Calculated properties

Crystal; Symmetry; System; Theory; Remark; E_surf [J m⁻²]
Sm₂Ti₂O₅S₂; I4/mmm, #139; (1 0 1) slab, 7.5 Å film; PBEsol; -; 0.87
MgIrAgIn; F4̄3m, #216; (1 1 0) slab, 4.6 Å film; LDA; doubtful: it includes the strain energy of another functional's geometry; 1.20
Pt₂Sn₅; R3̄m, #166; (101̄1) slab, 11.7 Å film; PET-MAD-S 1.6 (machine-learned potential); -; 0.65
C49 zirconium disilicide; -; (1 0 0) slab, 9.2 Å film; HSE06; doubtful: it includes the strain energy of another functional's geometry; 2.13